DFT results

According to rev-vdW-DF2, Rh(acac)(cod) adsorbed on Rh(111) precovered with 5.7 CO per nm² (1.57 nm² cell, acac: acetylacetonate, cod: 1,5-cyclooctadiene) has a longest Rh-C bond length within the adsorbate of 2.17 Å.